The Se_I defect (site 2 of 5) in CdI2 in P-3m1, #164 (site fraction 1/30) was studied in PET-OMat-S+D3(BJ) (machine-learned potential), where its substitution energy equals 1.8 eV.
Within TM, the Au_Co defect in TaCoCuAl in P4mm, #99 (site fraction 1/8) (remark: doubtful: it includes the strain energy of another functional's geometry) is found to have a substitution energy of 1.1 eV.
Within PET-OMat-S+D3(BJ) (machine-learned potential), the Sb_Te defect in Mg2SiTe4 in I-42m, #121 (site fraction 1/20) is found to have a substitution energy of 1.5 eV.
Within DFT-PBEsol, Mg substituting for Au in K2AuSb in Cmcm (1 in 8) (remark: doubtful) is found to have a substitution energy of 0.6 eV.
Within SevenNet-0 (machine-learned potential), the Cu_Ir defect in CoIrSi4 in P4/mmm, #123 (site fraction 1/4) (remark: doubtful: it relaxed to a cell whose proportions differ from the given one's by over 8%) is found to have a substitution energy of 1.7 eV.
The Sb_Se defect (site 2 of 4) in ordered In0.25Ga0.75Se in Pmm2, #25 (site fraction 1/16) was studied in N12 (remark: doubtful: it includes the strain energy of another functional's geometry), where its substitution energy equals 2.0 eV.
Within DFT-PBEsol, the Bi_Ge defect in pyrite-type GeN2 in Pa-3, #205 (site fraction 1/8) is found to have a substitution energy of 4.7 eV.
F substituting for O (2-fold site) in GdSeO3Cl in Pnma (1 in 12) was studied in DFT-r2SCAN, where its substitution energy equals -0.2 eV.